1. LaLu3O4Cl4 in I4mm: PBE (remark: doubtful) density 6.191 g/cm³, lattice constant a 5.427 Å, lattice constant c 15.84 Å, mean distance from La to its 4 nearest neighbours 2.380 Å
2. tetragonal As2 Fe2 Sr1 in I4/mmm, tetragonal, neutral As-on-Fe antisite, 25-atom cell, chemical potentials of the pure elements: PET-OMat-S (machine-learned potential) formation energy 1.95 eV
3. tetragonal Br5 Cl1 Cs2 Pb2 in I4/mmm, tetragonal: PBEsol volume 39.5 Å³/atom
4. (0 1 0)-oriented orthorhombic Cs1 I3 surface in Pnma, orthorhombic, 10.2 Å slab: LDA ionization potential 5.76 eV
5. ZrW2 in Fd-3m: r²SCAN lattice constant a 7.636 Å [measured: a = 7.61 Å (C15 (Cu2Mg type))]
6. (1 1 0)-oriented tetragonal Al2 Co1 Ni1 surface in P4/mmm, tetragonal, 8.0 Å slab: WC (remark: doubtful: it includes the strain energy of another functional's geometry) surface energy 2.01 J/m2
7. LuTaO4 in P2/c: HSE06 theoretical widest gap near the Fermi level 5.933 eV, theoretical gap between filled and empty levels 5.933 eV
8. cubic Al1 Ga3 P4 in P-43m, cubic, neutral P vacancy, 32-site supercell: PBEsol (remark: doubtful) net spin moment of the cell 0.329 μB, largest spin moment on one atom 0.030 μB